Calculated properties

Ba4Nd4Zn3PtO15 (P63mc) by BSE on r2SCAN → linear dichroism of the O K edge 0.90 Mb, depth of the O K edge's first peak under the conduction band by the Bethe-Salpeter equation -0.5 eV
VW₇ (R3̄m, No. 166) by the Boltzmann equation for a metal (on r2SCAN's electron-phonon coupling, with PBEsol's spin-orbit correction) → mean free path of electrons at 300 K in r2SCAN, with any correction for spin-orbit coupling 21.8 nm, phonon-limited resistivity at 300 K in r2SCAN, with any correction for spin-orbit coupling 6.36 μΩ cm, resistivity at 300 K of a square wire 8 nm wide in r2SCAN, with any correction for spin-orbit coupling 13.7 μΩ cm, Drude lifetime of the electrons at 300 K in r2SCAN, with any correction for spin-orbit coupling 22.3 fs, ratio of the highest to the lowest resistivity by direction 1.03, phonon-limited resistivity at 300 K along the best direction 6.24 μΩ cm
InWO4 (Cmmm) by r2SCAN+DMFT at 600 K with no U on the anions → photon energy at which an insulator's absorption reaches 5 per μm by DMFT 1.1 eV, solar absorptance of an insulator's 200 nm film by DMFT 53 %, absorption coefficient at 633 nm by DMFT 4.7 per μm, reflectance at 633 nm by DMFT 14 %
CFPa (R3̄m, No. 166) by r²SCAN → volume 15 Å³/atom
As₂Te₃ (Pnma, No. 62) by r2SCAN+rVV10 → energy of formation 0.0 eV/atom; vs measured: As2Te3 (monoclinic, C2/m): formation enthalpy = -37.7 kJ/mol, or -0.0781 eV/atom (298.15 K)
ordered Ta₀.₅Nb₀.₅C (R3̄m, No. 166) by the Boltzmann equation for a metal (r2SCAN, scaled by Ziman's formula, with PBEsol's spin-orbit correction) → phonon-limited resistivity at 77 K by Ziman's formula 3.25 μΩ cm
OSc₆Zr₂ (0001) surface (P3̄m1, No. 164) by r²SCAN → surface energy 1.4 J/m2
ordered Mg₀.₆Hg₀.₄Se (C2, No. 5) by r2SCANh → computed band gap 2.0 eV